With r2SCAN meta-GGA, we obtain for Ce₂(CN₂)NCl (space group Cmmm) a 5d orbital population per Ce atom (occupied states) of 1.4, a normalized first moment of the occupied Ce 5d projected density of states about the VBM of -4.44 eV, a 4f orbital population per Ce atom (occupied states) of 1.2, a normalized first moment of the occupied Ce 4f projected density of states about the VBM of -0.63 eV, a 2p orbital population per C atom (occupied states) of 1.9 and a normalized first moment of the occupied C 2p projected density of states about the VBM of -7.59 eV.

With r2SCAN meta-GGA, we obtain for La₃Pd₂Al₄ (space group C2/m) an absorption cross section per unit volume of a small sphere in water from 400 to 700 nm of 18 μm²/μm³ and an absorption cross section per unit volume of a small sphere in water from 700 to 1350 nm of 4.9 μm²/μm³.

With r2SCAN+U, we obtain for RbNa2NpCl6 (space group R3) a formation energy per atom of -2.24 eV/atom.

Calculations on ZrCrB (space group P4/nmm) with r2SCAN meta-GGA yield a worst-axis resistivity scaling figure of merit ρ0 × λ of 27.8 ×10⁻¹⁶ Ω m².